With r2SCANh+SOC, we obtain for InGaAlSb3 in Cm a ΔE$_{mix}$ vs. Cm Ga$_{2}$AlSb$_{3}$ and Cm In$_{2}$AlSb$_{3}$ of 5.282 meV per atom.